{"compound": "HfZrTaO6", "space_group": "I4mm, tetragonal", "method": "MACE-MPA-0 (machine-learned potential)", "cell volume per atom [Å^3/atom]": 10.9}